First-principles data

crystal; system; functional; remark; infrared intensity (per cell, field normal to the surface) [km/mol]
Q³ α-cristobalite SiO2(101) surface (4.9 SiOH nm⁻²); "band of the rock of CH3 bonded to C (mixed with the rock of CH2 bonded to C and N; N-C stretch of CH2 bonded to C and N; the highest in wavenumber of 7 such; one mode per cell) at the reacting site after the step O-H* + Hf(NEt2)4 → O-Hf(NEt2)3* + HNEt2, cell area 1.6 nm²"; rev-vdW-DF2; "not checked against measurements; the product may have lower forms"; 1.5